First-principles data

Calculations on 8H-SiC (uniaxial [1-100] strain of +1.5%) with GFN1-xTB (tight binding) yield an energy relative to the unstrained cell of 2.749 meV/atom and a uniaxial stress, positive in tension of 5.200 GPa.

With SevenNet-0 (machine-learned potential), we obtain for YSi2 (P6/mmm) (+2.4% uniaxial strain along [1-100]) an energy relative to the unstrained cell of -0.509 meV/atom and a uniaxial stress, positive in tension of -0.263 GPa.

With r2SCAN+rVV10, we obtain for Li2TaBiO6 (R3) (under biaxial strain of +0.5% in the (0001) plane) an energy relative to the unstrained cell of 0.389 meV/atom and a mean in-plane stress, positive in tension of 1.137 GPa.

With r2SCAN, we obtain for Al4SiGe3P4 (Cm) (under biaxial strain of -1% in the (001) plane) an energy relative to the unstrained cell of 2.505 meV/atom and a mean in-plane stress, positive in tension of -1.918 GPa.

Calculations on Ca3SeC3 (Cmmm) (uniaxial [010] strain of +1%) with PBEsol+D4 yield an energy relative to the unstrained cell of 1.018 meV/atom and a uniaxial stress, positive in tension of 1.601 GPa.

With PET-OMat-S+D3(BJ) (machine-learned potential), we obtain for ZnGeO3 (Amm2) (+1.6% uniaxial strain along [010]) an energy relative to the unstrained cell of 2.214 meV/atom and a uniaxial stress, positive in tension of 3.050 GPa.

With PBEsol, we obtain for Na3In2GaO6 (P-31m) (uniaxial [0001] strain of +2%) an energy relative to the unstrained cell of 3.073 meV/atom and a uniaxial stress, positive in tension of 4.040 GPa.

Calculations on Li3Cl2At (Imm2) (+2.4% biaxial strain in the (001) plane, other dimensions held) with rev-vdW-DF2 yield an energy relative to the unstrained cell of 3.788 meV/atom and a mean in-plane stress, positive in tension of 1.016 GPa.

With LDA, we obtain for NaGaO2 (R-3m) (under biaxial strain of +3% in the (0001) plane) an energy relative to the unstrained cell of 19.81 meV/atom and a mean in-plane stress, positive in tension of 10.21 GPa.

With PET-MAD-S 1.6 (machine-learned potential), we obtain for Zr2CoSi2 (C2/m) (uniaxial [010] strain of +0.8%) an energy relative to the unstrained cell of 0.468 meV/atom and a uniaxial stress, positive in tension of 1.193 GPa.

Calculations on Al7P2As3Sb2 (R3m) (under biaxial strain of +1.5% in the (10-10) plane) with PBEsol yield an energy relative to the unstrained cell of 4.484 meV/atom and a mean in-plane stress, positive in tension of 1.982 GPa.

With PBEsol, we obtain for LiScPtSi (F-43m) (under biaxial strain of +2% in the (001) plane) an energy relative to the unstrained cell of 6.000 meV/atom and a mean in-plane stress, positive in tension of 3.454 GPa.

Calculations on Al3P2As (I-4m2) (under biaxial strain of -0.5% in the (110) plane) with PBEsol yield an energy relative to the unstrained cell of 0.420 meV/atom and a mean in-plane stress, positive in tension of -0.605 GPa.

With rVV10, we obtain for Si3GeTe4I4 (P1) (-2.25% biaxial strain in (010), no Poisson relaxation) an energy relative to the unstrained cell of 5.513 meV/atom and a mean in-plane stress, positive in tension of -1.194 GPa.

With PET-MAD-S 1.6 (machine-learned potential), we obtain for TiRh7 (Fm-3m) (+3% biaxial strain in (001), no Poisson relaxation) an energy relative to the unstrained cell of 38.36 meV/atom and a mean in-plane stress, positive in tension of 13.97 GPa.

With PBEsol, we obtain for Mg2Hg4Se5S (Cm) (+1.5% biaxial strain in (100), no Poisson relaxation) an energy relative to the unstrained cell of 4.159 meV/atom and a mean in-plane stress, positive in tension of 1.582 GPa.

Calculations on wolframite-type MgWO4 (P2/c) (strained +1.12% in shear between [100] and [010]) with PET-OMat-S+D3(BJ) (machine-learned potential) yield an energy relative to the unstrained cell of 0.284 meV/atom and a shear stress of 0.721 GPa.

With PBEsol, we obtain for spinel Si3N4 (uniaxial [001] strain of +2.4%) an energy relative to the unstrained cell of 6.255 meV/atom and a uniaxial stress, positive in tension of 10.11 GPa.

Calculations on zinc-blende CdS (F-43m) (+3% biaxial strain in the (111) plane, other dimensions held) with r2SCAN yield an energy relative to the unstrained cell of 17.40 meV/atom and a mean in-plane stress, positive in tension of 3.707 GPa.

Calculations on In3Ga2P2Sb3 (C2) (under biaxial strain of +0.8% in the (010) plane) with PBEsol yield an energy relative to the unstrained cell of 0.879 meV/atom and a mean in-plane stress, positive in tension of 0.618 GPa.

With PBEsol, we obtain for Ba4Se3Te (I4/mmm) (uniaxial [110] strain of +0.5%) an energy relative to the unstrained cell of 0.124 meV/atom and a uniaxial stress, positive in tension of 0.216 GPa.

With Stillinger-Weber (force field), we obtain for CdHgSTe (Pmm2) (under biaxial strain of +0.8% in the (001) plane) an energy relative to the unstrained cell of 0.695 meV/atom and a mean in-plane stress, positive in tension of 0.477 GPa.

With r2SCAN, we obtain for ScSnIO6 (P312) (under biaxial strain of +2.4% in the (0001) plane) an energy relative to the unstrained cell of 12.16 meV/atom and a mean in-plane stress, positive in tension of 5.672 GPa.

Calculations on Ge2Sn4Se5Te (P3m1) (-1.5% biaxial strain in (11-20), no Poisson relaxation) with TPSS yield an energy relative to the unstrained cell of 3.712 meV/atom and a mean in-plane stress, positive in tension of -1.553 GPa.

Calculations on ZnGa2SeSTe2 (P1) (-3% biaxial strain in the (100) plane) with PBEsol yield an energy relative to the unstrained cell of 11.23 meV/atom and a mean in-plane stress, positive in tension of -2.392 GPa.

Calculations on SrMg3SnN4 (Cm) (+2.25% biaxial strain in (001), no Poisson relaxation) with rMS-RPBEl yield an energy relative to the unstrained cell of 8.857 meV/atom and a mean in-plane stress, positive in tension of 4.503 GPa.

With GFN1-xTB (tight binding), we obtain for Ga3Al2BAs6 (P3m1) (+1.6% biaxial strain in (0001), no Poisson relaxation) an energy relative to the unstrained cell of 5.419 meV/atom and a mean in-plane stress, positive in tension of 2.428 GPa.

With SevenNet-l3i5 (machine-learned potential), we obtain for BaLaZn2Si2 (P-3m1) (+2% biaxial strain in (0001), no Poisson relaxation) an energy relative to the unstrained cell of 8.296 meV/atom and a mean in-plane stress, positive in tension of 2.551 GPa.

With r2SCAN, we obtain for Ba2IrNiO6 (Fm-3m) (under biaxial strain of +2% in the (001) plane) (remark: doubtful: two programs disagree under PBEsol) an energy relative to the unstrained cell of 6.799 meV/atom and a mean in-plane stress, positive in tension of 4.031 GPa.

Calculations on Zn2TeSe (Cm) (under biaxial strain of +2.4% in the (001) plane) with Stillinger-Weber (force field) yield an energy relative to the unstrained cell of 3.800 meV/atom and a mean in-plane stress, positive in tension of 0.778 GPa.

Calculations on ilmenite-type MgSiO3 (strained +2.25% in shear between [11-20] and [0001]) with r2SCAN yield an energy relative to the unstrained cell of 1.515 meV/atom and a shear stress of 2.466 GPa.

Calculations on cubic CdF2 (uniaxial [111] strain of -2.25%) with rev-vdW-DF2 yield an energy relative to the unstrained cell of 1.595 meV/atom and a uniaxial stress, positive in tension of -1.390 GPa.